Simulation summary

gas-phase dissociative ionization e⁻ + CuCl(CNMe) → Cu(CNMe)⁺ + Cl + 2 e⁻, CNMe: methyl isocyanide by CCSD(T)//ωB97X-D3(BJ) (remark: not checked against measurements) -> thermodynamic threshold energy at 0 K 10.74 eV
amorphous In-Zn oxide (In:Zn = 1:5), Zn atom (bonded to 4 O; 3.23 Å from the defect) at an O vacancy holding one H (charge -1; as H on metal; the missing O was bonded to 4 Zn; nearest metals Zn at 1.8 Å, Zn at 1.9 Å, Zn at 2.4 Å, Zn at 2.6 Å and Zn at 3.2 Å) by HSE06 on r2SCAN geometries (remark: such values missed their lab check; a learned potential made the glass; it may ionize in a larger cell; metals trap two of the electrons, and in HSE06 such forms are almost never as stable as charge +1) -> electric quadrupole interaction constant C_Q(⁶⁷Zn) 20.6 MHz
the gas-phase reaction SiCl3N(C(CH3)(NCH3))(CH3) → SiCl3N(C(CH3)(N))(CH3) + CH3 by rev-vdW-DF2//PBE0-D3(BJ) (remark: not checked against measurements) -> ΔH_rxn at 298 K 361.9 kJ/mol
W(110) (bare) against a-Si3N4 terminated by NH2 at 4.3 per nm² and NH at 4.3 per nm², initial uptake of tetrakis(dimethylamido)hafnium after the inhibitor acetylacetone (enol) (100 Pa; a layer with a one-molecule gap in each cell wherever it stays), at 10 Pa precursor by transition-state theory on rev-vdW-DF2//r2SCAN+rVV10 (no better than guessing on published processes) (remark: this method missed its lab check on sticking probabilities; first steps on ideal surfaces, not a film's selectivity; one patch of a glass that a learned potential made; the slab has a lower form; this approach missed its lab check on selectivity; uptake on W(110) is rough) -> log10 uptake rate on W(110) minus log10 uptake rate on Si3N4 at 150 °C -2.1, log10 uptake rate on W(110) minus log10 uptake rate on Si3N4 at 250 °C -1.7, log10 uptake rate on W(110) minus log10 uptake rate on Si3N4 at 350 °C -1.5
W substituting for one Zr atom at a depth of 4.3 Å in Si-terminated ZrSi2(021), axes c < a < b by rev-vdW-DF2 -> vertical position of W above the clean surface's outermost atoms -4.41 angstrom, off-centre displacement of the tungsten atom 0.14 angstrom, W–Si nearest-neighbour distance 2.64 angstrom, atoms-in-molecules (AIM) charge of tungsten 0.29 e, maximum host-atom displacement 0.15 angstrom
Si, interstitial hafnium atom, charge +2, spin 1, about C3v symmetry, nucleus: Si with 4 Si at 2.33 to 2.44 Å and 1 Hf at 2.56 Å, 2.56 Å from the atom with the most spin by DFT-HSE06 (remark: the ground state is unsure) -> atomic spin population (Voronoi partitioning) 0.081 electrons, s contribution to the site's PAW-sphere spin magnetisation -0.001 electrons, l = 1 component of the spin population in the atom's PAW sphere 0.012 electrons, atomic d spin population ρ_d (PAW sphere) 0.007 electrons
gas-phase reaction In(OtBu)3 + NH3 → In(NH2)(OtBu)2 + tBuOH by transition-state theory on PBE0-D3(BJ) (remark: not checked against measurements; the saddle lies below the separated products; the reactants first form a complex; the barrier from the reactants' complex may be much higher) -> base-10 logarithm of the per-molecule reaction rate in s⁻¹ at 300 °C and p(co-reactant) = 100 Pa 6.2, base-10 logarithm of the per-molecule reaction rate in s⁻¹ at 400 °C and p(co-reactant) = 100 Pa 5.7
CH3CH(CH2)CH3 adsorbed on the Al/Sc-terminated Al3Sc(111) surface by rev-vdW-DF2 -> d_min(C–Al), adsorbate C to surface Al 2.19 angstrom, d_min(C–Sc), adsorbate C to surface Sc 2.56 angstrom, d_min(H–Sc), adsorbate H to surface Sc 2.05 angstrom, longest C–C bond in the adsorbed species 1.54 angstrom, d(C–H) in the adsorbate 1.14 angstrom
α-cristobalite SiO2(101) with 4.9 NH2 per nm², N atom (in C9H24HfN3; bonded to 2 C and Hf; one of 2 alike) of the adsorbed product of the step N-H* + Hf(NEtMe)4 → N-Hf(NEtMe)3* + HNEtMe, coverage 0.61 per nm² by r2SCAN ΔSCF on r2SCAN+rVV10 geometries (remark: its lab check passed, but had no case like this; one of several forms of this termination; the surface is metastable, as it has a lower form; the product may have lower forms) -> N 1s XPS binding energy referred to the vacuum level of the surface before adsorption and calibrated to a single measured peak 401.67 eV
Si-doped stepped Ir(211) (one dopant atom on the Ir site 2.2 Å below the surface) by BEEF-vdW on rescaled rev-vdW-DF2 geometries (remark: the same calculation in rev-vdW-DF2 missed its lab check on pure metals) -> substitutional energy of Si at the Ir site (μ_Si and μ_Ir from the pure solids) -0.78 eV, E_seg (vs. equivalent site 4.6 Å deep, negative when this site is preferred) -0.54 eV
hydroxylated m-HfO2(-111), OH_t = 2.3 nm⁻² and OH_br = 2.3 nm⁻² (t = terminal, br = bridging), reaction O-HfI3* + H2O → O-HfI2(OH)* + HI (co-reactant's ligand exchange; following O-H* + HfI4 → O-HfI3* + HI; the grafted Hf is bonded to two O and one OH of the surface), 1.31 nm² surface cell by HSE06-D3(BJ)//r2SCAN+rVV10 (remark: r2SCAN+rVV10 missed its lab check on barriers; the barrier may be largely the molecule's release from another site) -> activation barrier from the adsorbed state 1.44 eV, transition state energy with respect to the isolated reactants -0.23 eV, E_a,rev (from an intermediate) 0.28 eV, E_a,overall incl. desorption (largest energy increase from any state to a later one) 2.06 eV
gas-phase dissociative ionization e⁻ + GeMe3(OCH2CF3) → GeMe3 + OCH2CF3⁺ (rearranged) + 2 e⁻ by B2GP-PLYP-D3(BJ)//ωB97X-D3(BJ) (remark: not checked against measurements) -> thermodynamic threshold energy at 0 K 12.04 eV
oxygen vacancy with 2 incorporated fluorine atoms near the interface of amorphous HfO2 on amorphous In2O3, within non-crystalline In2O3, 0.6 Å from interface no. 1 by DFT-HSE06 (remark: one site in one model) -> total spin magnetization in charge state +2 0.00 Bohr magnetons
MFM capacitor at V = 0 (film: Pca21 Hf0.5Zr0.5O2 (001), both electrodes: W (110)), thickness: 8 cation planes, alloy: ordered, electrodes: bcc W strained to the film, model: abrupt, single-domain, P reference: cubic fluorite, top interface: 100% Al on the outermost cation sites and 1/2 O removed per site, P direction: top to bottom by LDA on r2SCAN+rVV10 geometries (remark: not checked against measurements) -> electric field in the film perpendicular to the interfaces (positive in the polarisation direction) -2.2 MV/cm
aqueous cleavage of the Si-N bond of Si(NH2)3-NHSiH3 (a cluster model of silicon nitride) by H2O2 (keeping its O-O bond), extra explicit waters: 3, etchant: 1 M, mechanism: associative, path: alternative to the lowest found by PBE0-D3(BJ)/SMD//B3LYP-D4 (remark: this method missed its lab check; ωB97M-V's Si-N barriers are far below those from measured etch rates) -> largest free energy barrier at 25 °C measured from the reactants or any preceding minimum 51.7 kJ/mol
CH2(ads) → CH(ads) + H(ads) on Si-terminated tetragonal MoSi2(112) by harmonic transition-state theory on rev-vdW-DF2 (remark: this method missed its lab check on barriers; the surface itself rearranges) -> log10 of the reverse rate coefficient in s⁻¹ per surface site at 300 °C, for unit coverages of the reacting species 4.2
one tantalum atom on an unsupported 1T-phase HfSe2 monolayer with one selenium vacancy on the upper side, at the top of the penetration barrier by r2SCAN+rVV10 -> height relative to the layer mid-plane (negative below) 0.01 angstrom, electrons lost by Ta according to Bader charge analysis 0.78 e, minimum Ta–Se distance 2.48 angstrom, minimum Ta–Hf distance 2.74 angstrom, deformation energy, E_def, of the 2D sheet 3.12 eV
GaMe3 adsorbed on fluorinated bixbyite In2O3(111), with 10.1 F per nm², molecular adsorption, coverage 0.56 nm⁻² by rev-vdW-DF2//r2SCAN+rVV10 (remark: not checked against measurements; one of several forms of this termination; at best metastable, as a reacted form is lower in r2SCAN+rVV10; a bond of the surface opens) -> E_ads (negative for stable adsorption) -0.87 eV
otherwise clean Si(111)-2×2 with adatoms, reaction Cl* + H* → HCl(g) (recombinative desorption) at an adatom and the nearest rest atom (Si-Cl and Ge-H), 1.54 nm² surface cell by r2SCAN+rVV10 -> ZPE correction to E_a -0.11 eV, zero-point energy correction to the reaction energy to the separated products -0.08 eV
aqueous conversion of [Cu(NH3)3(H2O)2]²⁺ (square pyramidal, doublet) to [Cu(NH3)3(H2O)3]²⁺ (octahedral, doublet), equation balanced using liquid H2O by LC-ωPBE-D3(BJ)/SMD//B3LYP-D4 with no outer waters (remark: not checked against measurements) -> ΔG° at 25 °C 6.8 kJ/mol
Ru interstitial in a-LaAlO3, total cell charge +2, mean over cells of the lowest-energy site by DFT-r2SCAN (remark: this method missed its lab check; a learned potential made the glass) -> nearest-neighbour distance from Ru 1.98 angstrom
surface reaction CH3CH2I_ads → CH2CH2I_ads + H_ads on Ru(0001) with 5.9 × 10¹⁴ cm⁻² of preadsorbed CH3, surface cell area 1.02 nm² by harmonic transition-state theory on optB88-vdW//rev-vdW-DF2 (remark: the same calculation in rev-vdW-DF2 missed its lab check on clean surfaces' barriers; any barrier to entering the layer is left out; the saddle is mainly another motion than the bond's breaking; further bonds break past the saddle) -> log10 γ (reaction probability per gas-phase collision with the surface, no blocking by the layer, 300 °C) 0.0
Si + Ca system (two neutral atoms in free space), lowest-energy electronic solution found, vs. two non-interacting atoms by scalar-relativistic r2SCAN (remark: not checked against measurements) -> two-body interaction energy at 0.45 Å separation 896.2 eV, two-body interaction energy at 0.5 Å separation 666.6 eV, two-body interaction energy at 0.6 Å separation 398.7 eV, two-body interaction energy at 0.7 Å separation 260.2 eV, two-body interaction energy at 0.8 Å separation 178.7 eV, two-body interaction energy at 0.9 Å separation 121.5 eV
amorphous InGaZnO4, O vacancy (charge +1; the missing O was bonded to 2 In and 1 Zn; nearest metals In at 1.9 Å, In at 2.2 Å, Zn at 2.5 Å, Ga at 3.4 Å and Ga at 3.6 Å) by DFT-HSE06 (remark: not checked against measurements; a learned potential made the glass) -> relative energy E_rel (zero at the mean of the two neighboring charge states, positive for a never-stable form) 0.87 eV
single Ir atom on unsupported 1H-phase WS2 monolayer with one substitutional O at an upper-face S site, adsorbed from above by r2SCAN+rVV10 -> electrons lost by Ir according to Bader charge analysis 0.09 e, Hirshfeld-partitioned spin magnetization on Ir 0.56 Bohr magnetons, total magnetic moment 1 Bohr magnetons, minimum Ir–S distance 2.14 angstrom, minimum Ir–W distance 2.70 angstrom
bare TiN(100), reaction [C2H5O]* + Ru(EtCp)(dmpd) → dmpd* + [C2H5O]Ru(EtCp) (Ru(EtCp)(dmpd) = (2,4-dimethylpentadienyl)(ethylcyclopentadienyl)ruthenium) at a full inhibitor layer of ethanol (bound by EtOH → C2H5O* + ½ H2; 6.7 per nm²), less one molecule per cell,, 1.78 nm² cell, gas at 10 Pa by transition-state theory on rev-vdW-DF2//r2SCAN+rVV10 (remark: not checked against measurements; from a constrained structure, not a true saddle; with estimated vibrations) -> log10 of the rate constant from the adsorbed state in s⁻¹ at 250 °C -43.3
atomic N adsorbed on 4H-SiC(0001), with one H on each top Si atom, coverage 1.02 per nm² by r2SCAN+rVV10 (remark: at best metastable, as a reacted form is lower in r2SCAN+rVV10; a bond of the surface opens) -> E_def(surface) 4.53 eV, interaction energy (E_int) of the distorted fragments, adsorbate and surface -6.36 eV, ΔE_c,nl on adsorption (nonlocal dispersion term) -0.10 eV, zero-point vibrational energy difference upon adsorption 0.13 eV, highest harmonic wavenumber of the adsorbate 1135 cm^-1
the gas-phase reaction SiH3Me + HF → SiH3F + CH4 by ωB97M-V//PBE0-D3(BJ) -> heat of reaction at 298 K (ΔH, negative if exothermic) -126.8 kJ/mol, ΔG_r at 298 K and 1 bar -126 kJ/mol, ΔG_r at 500 K and 1 bar -124 kJ/mol, ΔG_r at 700 K and 1 bar -121 kJ/mol
surface reaction Mo(NH2)Cl(ads) → Mo(NH2)(ads) + Cl(ads) on the Mo/N-terminated (001) plane of β-Mo2N by harmonic transition-state theory on RPBE//rev-vdW-DF2 -> log10 of the reverse rate coefficient in s⁻¹ per surface site at 300 °C, for unit coverages of the reacting species 12.6
amorphous Si3N4 bearing 4.3 NH2 and 4.3 NH nm⁻² compared with amorphous SiO2 bearing 4.1 OH nm⁻², initial uptake of HfCl4 after the inhibitor butanal (100 Pa; a layer with a one-molecule gap in each cell wherever it stays), at 10 Pa precursor by transition-state theory on r2SCAN+rVV10 (no better than guessing on published processes) (remark: this method missed its lab check on sticking probabilities; first steps on ideal surfaces, not a film's selectivity; one patch of a glass that a learned potential made; the slab has a lower form; this approach missed its lab check on selectivity) -> log10[uptake rate on Si3N4 / uptake rate on SiO2] at 150 °C 0.0, log10[uptake rate on Si3N4 / uptake rate on SiO2] at 250 °C 0.0, log10[uptake rate on Si3N4 / uptake rate on SiO2] at 350 °C 0.0
hydrogen-occupied oxygen vacancy (one H) in amorphous Ga2O3, E_F − E_CBM = 0, vs. ½O2 and ½H2 by DFT-r2SCAN (remark: a learned potential made the glass; not checked against measurements) -> formation energy standard deviation among defect sites, charge +1 0.37 eV, formation energy standard deviation among defect sites, charge -1 0.38 eV
hydroxyl-terminated α-Al2O3(0001) at a bridging OH coverage of 15.3 nm⁻², Al atom (in AlCl2; bonded to 2 Cl, and to 3 O of the surface) of the adsorbed product of the step O-H* + AlCl3 → O-AlCl2* + HCl, coverage = 0.73/nm2 by PBEsol ΔSCF on r2SCAN+rVV10 geometries (remark: not checked against measurements; the product may have lower forms) -> XPS chemical shift of Al 2p3/2 vs. Al bonded to 3 Cl in AlCl3(g) -3.98 eV